Simulation summary

| Formula | Symmetry | System | Method | Workfunction [eV] |
|---|---|---|---|---|
| (010) monoclinic La6SbTe3S2 surface | #12 | 19.6 Å thick | PBEsol | 2.5 |
| (100) tetragonal CaNi4Sn6 surface | #121 | 10.1 Å thick | HSE06 | 4.3 |